{"compound": "Hf-Zn-In compound HfZnIn2", "space_group": "P4/mmm, tetragonal", "method": "r²SCAN+rVV10", "calculated electronic band gap [eV]": 0.00}
{"compound": "BiGaO3", "space_group": "R-3", "method": "LDA", "remark": "doubtful: it relaxed to a cell whose proportions differ from the given one's by over 8%", "calculated electronic band gap [eV]": 2.70}
{"compound": "In2GaN3", "space_group": "P-3m1", "method": "PBEsol0", "calculated electronic band gap [eV]": 1.88}
{"compound": "RbCdYBr5Cl", "space_group": "P1, triclinic", "system": "uniaxial [001] strain of +2%", "method": "HSE06", "calculated electronic band gap [eV]": 4.68}
{"compound": "Rh2PtAl3", "space_group": "P4/mmm", "method": "HSE06", "calculated electronic band gap [eV]": 0.00}
{"compound": "orthorhombic SiS2", "system": "uniaxial [100] strain of -1%", "method": "DD-RSH-CAM", "calculated electronic band gap [eV]": 5.01}
{"compound": "lanthanum niobium sulfide LaNbS4", "space_group": "I41/a, tetragonal", "method": "r²SCAN+D3(BJ)-ATM", "calculated electronic band gap [eV]": 1.58}
{"compound": "Hf2NbPt", "space_group": "Fm-3m", "method": "HSE06", "calculated electronic band gap [eV]": 0.00}
{"compound": "Cu-Pd-Au compound CuPdAu7", "space_group": "P312, trigonal", "method": "PBEsol+DMFT", "calculated electronic band gap [eV]": 0.00}
{"compound": "KNaCu2Se2", "space_group": "P-3m1", "system": "-1% biaxial strain in the (0001) plane", "method": "LDA (VWN)", "remark": "doubtful: the result may owe much to the strain of another method's geometry", "calculated electronic band gap [eV]": 0.00}
{"compound": "cadmium oxide CdO", "space_group": "Fm-3m, cubic", "system": "ε_biax = +2.4% in the (001) plane, all other strains zero", "method": "SCAN", "calculated electronic band gap [eV]": 0.00, "observed": "unstrained CdO (rocksalt, Fm-3m): band gap = 0.84 eV (300 K, indirect)"}
{"compound": "YBiO2Se", "space_group": "I4mm, tetragonal", "method": "HISS", "calculated electronic band gap [eV]": 2.73}
{"compound": "LaYO3", "space_group": "P-3m1", "method": "revM06", "calculated electronic band gap [eV]": 7.30}
{"compound": "CdIn4Sb4S", "space_group": "R3m, rhombohedral", "method": "B1WC", "calculated electronic band gap [eV]": 0.29}
{"compound": "NaGaSTe", "space_group": "Cc", "method": "HSE06", "calculated electronic band gap [eV]": 2.93}
{"compound": "SrZrSi2O7", "space_group": "C2, monoclinic", "system": "ε_biax = +2% in the (001) plane, all other strains zero", "method": "HSE06", "calculated electronic band gap [eV]": 6.23}
{"compound": "Zr2Rh2AsP", "space_group": "P-4m2", "method": "HSE06", "calculated electronic band gap [eV]": 1.73}
{"compound": "AuAsS2", "space_group": "Pm, monoclinic", "system": "in the unit cell of AuPS2", "method": "BEEF-vdW", "calculated electronic band gap [eV]": 0.36}
{"compound": "RbGaGeBr6", "space_group": "P312, trigonal", "method": "DD-RSH-CAM", "calculated electronic band gap [eV]": 4.12}
{"compound": "V-Cr-Ru compound VCrRu2", "space_group": "P4/mmm, tetragonal", "method": "BEEF-vdW", "calculated electronic band gap [eV]": 0.00}
{"compound": "LiBeN", "space_group": "P63/mmc", "method": "LDA", "calculated electronic band gap [eV]": 3.25}
{"compound": "Lu2AgP2O", "space_group": "C2/m, monoclinic", "method": "HSE03", "calculated electronic band gap [eV]": 0.22}
{"compound": "strontium oxide SrO2", "space_group": "Cmcm, orthorhombic", "system": "uniaxial [100] strain of -2%", "method": "HSE06", "calculated electronic band gap [eV]": 4.45}
{"compound": "2H delafossite AgAlO2", "system": "ε_biax = +1.5% in the (11-20) plane, all other strains zero", "method": "HSE06", "calculated electronic band gap [eV]": 2.69, "observed": "unstrained AgAlO2 (β, cristobalite type): band gap = 2.83 eV"}